Calculated properties

Task: estimate the r2SCAN+rVV10 result for As3NSr6 (P21/c).
Answer: shortest Sr–N bond length 2.61 Å and shortest Sr–As bond length 3.00 Å

Task: estimate the DFT (r2SCAN) result for CdCeNi4 (F-43m).
Answer: nearest-neighbour spacing d(Ni–Ni) 2.45 Å, shortest Ni–Cd bond length 2.90 Å and shortest Ce–Ni bond length 2.91 Å

Task: estimate the r2SCAN+rVV10 result for C9H11N3O2 (Cc).
Answer: shortest H–O bond length 0.98 Å, shortest H–N bond length 1.01 Å, shortest C–H bond length 1.08 Å, shortest C–N bond length 1.28 Å and nearest-neighbour spacing d(C–C) 1.39 Å

Task: estimate the DFT (r2SCAN) result for As4Ir3PdSr2 (P-4m2).
Answer: shortest Ir–As bond length 2.47 Å, shortest Pd–As bond length 2.57 Å and shortest Sr–As bond length 3.25 Å

Q: What does r2SCAN+rVV10 give for Cl2F2Tc (Immm)?
A: The shortest Tc–F bond length is 1.90 Å and the shortest Tc–Cl bond length is 2.34 Å.

Task: estimate the DFT (r2SCAN) result for Co2MnSc2 (Immm).
Answer: nearest-neighbour spacing d(Co–Co) 2.26 Å, shortest Mn–Co bond length 2.44 Å and shortest Sc–Co bond length 2.73 Å

Task: estimate the DFT (r2SCAN) result for AlRh4Sc3 (R-3m).
Answer: shortest Sc–Rh bond length 2.63 Å and shortest Rh–Al bond length 2.69 Å

Task: estimate the DFT (r2SCAN) result for AlGa12Zn6 (R-3).
Answer: shortest Zn–Ga bond length 2.58 Å and shortest Ga–Al bond length 2.65 Å

Q: What does DFT (r2SCAN) give for Ca3Zn2Si4 (C2/m)?
A: The shortest Zn–Si bond length is 2.36 Å, the shortest Ca–Si bond length is 3.15 Å and the shortest Ca–Zn bond length is 3.15 Å.

Q: What does DFT (r2SCAN) give for GdFe4Al8 (I4/mmm)?
A: The nearest-neighbour spacing d(Fe–Fe) is 2.50 Å, the shortest Fe–Al bond length is 2.53 Å and the shortest Gd–Al bond length is 2.99 Å.

Task: estimate the DFT (r2SCAN) result for K3Nb2O8Tm (P-3m1).
Answer: shortest Nb–O bond length 1.79 Å, shortest Tm–O bond length 2.21 Å and shortest K–O bond length 2.49 Å

Q: What does DFT (r2SCAN) give for As2Ca2CuNi (P-6m2)?
A: The shortest Cu–As bond length is 2.34 Å, the shortest Ni–As bond length is 2.34 Å and the shortest Ca–Ni bond length is 3.10 Å.